Simulation summary

When an O atom (of a hydroxyl; neighbours Zn at 2.12 Å (which has 5 O), In at 2.18 Å (5 O), In at 2.34 Å (6 O); H at 0.987 Å; 0.99 Å from the defect) at interstitial H (charge +1; as a hydroxyl; nearest metals In at 2.5 Å, Zn at 2.5 Å, In at 2.6 Å, In at 2.8 Å and In at 3.0 Å) in a-InGaZnO (In:Ga:Zn = 4:1:1) (broadening width 1 eV, energies corrected to reproduce the experimental peak in ZnO) is calculated with LAK with a full core hole on r²SCAN geometries (remark: such values missed their lab check; a learned potential made the glass), the O K-edge XANES onset energy at σ = 0.25 Mb is 533.34 eV, the centre of gravity of the oxygen K-edge X-ray absorption spectrum over 528–548 eV is 539.01 eV, the O K-edge XAS peak position (1st of 2 peaks) is 536.1 eV and the absorption peak position E_peak at the O K edge (peak 2 of 2) is 537.8 eV.

We ran LAK with a full core hole on r²SCAN geometries on the mean spectrum of 8 random O atoms in amorphous In-Ga-O with In:Ga = 2:1 (sample 5, generated by quenching, no defect introduced, smeared by 1 eV, energy axis anchored to the peak position measured for ZnO) (remark: such values missed their lab check; a learned potential made the glass) and found that its O K-edge XANES onset energy at σ = 0.25 Mb is 531.96 eV, its centre of gravity of the oxygen K-edge X-ray absorption spectrum over 528–548 eV is 538.52 eV, its O K-edge XAS peak position (1st of 2 peaks) is 534.0 eV and its absorption peak position E_peak at the O K edge (peak 2 of 2) is 538.5 eV.

When an O atom (neighbours Zn at 1.89 Å (which has 4 O), Ga at 1.92 Å (4 O), Ga at 1.95 Å (4 O), Zn at 2.09 Å (4 O)) in a-InGaZnO (In:Ga:Zn = 1:1:2) (sample 6, generated by quenching, no defect introduced, smeared by 1 eV, energy axis anchored to the peak position measured for ZnO) is calculated with r²SCAN with a full core hole (remark: such values missed their lab check; a learned potential made the glass), the O K-edge XANES onset energy at σ = 0.25 Mb is 533.10 eV, the centre of gravity of the oxygen K-edge X-ray absorption spectrum over 528–548 eV is 538.82 eV, the O K-edge XAS peak position (1st of 2 peaks) is 534.7 eV and the absorption peak position E_peak at the O K edge (peak 2 of 2) is 537.0 eV.

We ran r²SCAN with half a core hole on an O atom (neighbours Ga at 1.82 Å (which has 4 O), Ga at 1.83 Å (4 O), Zn at 2.03 Å (4 O)) in amorphous Ga-Zn-O with Ga:Zn = 2:1 (sample 3, generated by quenching, no defect introduced, smeared by 1 eV, energy axis anchored to the peak position measured for ZnO) (remark: such values missed their lab check; a learned potential made the glass) and found that its O K-edge XANES onset energy at σ = 0.25 Mb is 532.62 eV, its centre of gravity of the oxygen K-edge X-ray absorption spectrum over 528–548 eV is 539.23 eV, its O K-edge XAS peak position (1st of 3 peaks) is 536.2 eV, its absorption peak position E_peak at the O K edge (peak 2 of 3) is 539.6 eV and its O K-edge XANES peak position (peak 3 of 3) is 544.4 eV.